Within r2SCAN meta-GGA, Mg4VO5 (I4/m) is found to have a shear modulus of 128 GPa and a Young's modulus of 308 GPa.
Within r2SCAN meta-GGA, MgFeGe (#129) is found to have a shear modulus of 46 GPa and a Young's modulus of 118 GPa.
Within r2SCAN+rVV10, PbMgI4 (P2/m) is found to have a shear modulus of 9 GPa and a Young's modulus of 22 GPa.
TaWB (#8) was studied in r2SCAN meta-GGA, where its shear modulus equals 191 GPa and its Young's modulus equals 473 GPa.